Simulation summary

Compound; Space group; System; Theory; Result
Li2Ca6Sc4O11; P-3m1, No. 164; -; r2SCAN; average volume per atom 13 Å³ per atom
Ca3Al2Sb4; Pnnm; temperature: 900, bands: hse06, carriers: holes, doping: 19; r²SCAN's bands fitted to HSE06's (with spin-orbit coupling); input bandgap (HSE06+SOC) 0.46 eV
YCoSn; Pnma, No. 62; -; r2SCAN; bulk modulus K 78 GPa
CdBeSe2; I-42d, No. 122; -; HSE06; net spin moment 0.0 μB per atom